DFT results

MgTi4O8 (I-4m2), neutral Ti interstitial, 26-atom cell, from the pure elements | vdW-DF2 (remark: doubtful: it includes the strain energy of another functional's geometry) | formation energy -1.12 eV
In8As2PSb5 (Cm) | DFT-r2SCAN | density 5.496 g/cm³ | mean distance to the nearest neighbour 2.699 Å | lattice constant a 14.93 Å | lattice constant b 4.503 Å | lattice constant c 15.59 Å | β of the conventional cell 100.1 °
triclinic ordered CuIn0.5Al0.5S0.5Se1.5 (P1, no. 1), neutral xenon interstitial, 40 atoms per supercell | optPBE-vdW | theoretical widest gap near the Fermi level 0.350 eV | theoretical gap between filled and empty levels 0.350 eV
La5YAg4 (P4/mmm) | DFT-r2SCAN | formation energy -0.20 eV/atom
tetragonal Rh5Ni2 (I4/mmm, no. 139), neutral antisite nickel on the rhodium sublattice (site 1 of 3), 35 atoms per supercell | DFT-r2SCAN | density of states within about 0.4 eV of the Fermi level 1.299 states/eV per atom | spin polarisation near the Fermi level -15.49 % | net spin moment of the cell 18.05 μB | largest spin moment on one atom 0.941 μB
cubic TiVFeCo (F-43m, no. 216), neutral antisite cobalt on the vanadium sublattice, 32 atoms per supercell | DFT-r2SCAN (remark: doubtful) | mean outward shift of the defect site's first shell of neighbours -0.013 Å | largest shift of a host atom 0.061 Å
orthorhombic ZrNi5B2 (Immm, no. 71), (100) face, d_slab = 5.1 Å | HSE03 | work function 4.39 eV
Sr2CdO3 (P-3m1), (10-10) surface, 15.4 Å film | SCAN+rVV10 (remark: doubtful: the cells may differ in a second way, such as a distortion that only some of them made, so their differences needn't come from the stated change) | ionization energy 3.72 eV
tetragonal Y2AgGe2 (P4/mbm, no. 127) | DFT-r2SCAN | lattice constant a 7.125 Å | lattice constant c 4.272 Å
monoclinic Ba2CaTaO6 (C2/m, no. 12), (010) face, d_slab = 5.9 Å | DFT-PBEsol | surface energy 0.96 J/m2
tetragonal La2Pd5Si2 (P4/mmm, no. 123), neutral missing palladium atom (12-fold site), 36 atoms per supercell, pure elements as reference | r2SCAN+SOC (remark: doubtful: it includes the strain energy of another functional's geometry) | formation energy 1.52 eV
rhombohedral CoPt2Pd (R-3m, no. 166) | EAM (force field) (remark: without LO-TO splitting) | highest zone-center phonon frequency 251 cm-1
cubic Rb3TeF (Pm-3m, no. 221), tellurium-site arsenic, 1-in-7 replacement | DFT-PBEsol | net spin moment of the cell 1 μB | largest spin moment on one atom 0.728 μB
trigonal Rb2NaRhBr6 (P-3m1, no. 164) | DFT-HSE06 | theoretical widest gap near the Fermi level 3.039 eV | theoretical gap between filled and empty levels 3.039 eV
monoclinic BaMgPt2Ga2 (C2/m, no. 12) | vdW-DF-C09 | theoretical band gap 0.00 eV
L12 FePd3, palladium-site tantalum, 1-in-24 replacement | DFT-r2SCAN (remark: doubtful: it includes the strain energy of another functional's geometry) | substitution energy -0.43 eV